Computed values

[PBEsol] BaSrCuGe [R3m], (11-20) surface, 4.3 Å film: surface formation energy = 0.62 J/m²
[r2SCAN] Zn2CdMg2Se5 [Imm2, orthorhombic], Sb_{Se} defect (next to 3 Mg and 1 Zn), 5% Sb: total magnetic moment per cell = 1 Bohr magnetons, highest spin moment of any atom = 0.290 Bohr magnetons
[HSE06] Pb2CdSe3 [P-3m1], (10-10) surface, 3.6 Å film: calculated lowest direct band-gap energy E_dir = 1.402 eV
[LAK] LaN2 [I4/mmm, tetragonal]: density of states within about 0.4 eV of the Fermi energy = 0.570 states/eV per atom
[optPBE-vdW] HfTiSe4 [C2/m], sheet, 1 layer: cleavage energy = 0.34 J/m²
[B1WC] ZnCd5S4TeSe [Pm, monoclinic] (remark: doubtful: it includes the strain energy of another functional's geometry): formation energy referenced to the Pmm2 phases of Cd5ZnS4Se2 and Cd5ZnS4Te2 = 0.664 meV atom⁻¹
[r²SCAN+rVV10] Ni5Mn2Ge [Pbam, orthorhombic]: density of states within about 0.4 eV of the Fermi energy = 0.414 states/eV per atom, degree of spin polarisation around EF = -9.74 %, highest spin moment of any atom = 3.720 Bohr magnetons
[vdW-DF-cx] NbMoSe3Te [Pmn21], sheet, 1 layer (remark: doubtful: it includes the strain energy of another functional's geometry): formation energy per atom = -0.54 eV atom⁻¹